Calculated properties

SiO2(101) (α-cristobalite, 4.9 single silanols/nm²), band of the Hf-O stretch of O bonded to Hf and Sn (one mode per cell) at the reacting site after the step Sn-O-H* + HfCl4 → Sn-O-HfCl3* + HCl (earlier: SnCl4 binds at O-H and loses Cl as HCl, then H2O replaces the grafted group's Cl with OH, releasing HCl (three times)), cell area 1.6 nm² by r2SCAN+rVV10 (remark: the product may have lower forms) => mean bond distance of the stretching bonds 1.978 angstrom, Cartesian interatomic force constant along the bond 15.9 eV/Å²